| Crystal | Space group | Method | Remark | Energy of mixing from Rb2CdSnTe4 and Cs2CdSnTe4 in the I-42m structure [meV/atom] |
|---|---|---|---|---|
| Cs3RbCd2Sn2Te8 | No. 16 | optB86b-vdW | doubtful: it includes the strain energy of another functional's geometry | 1.829 |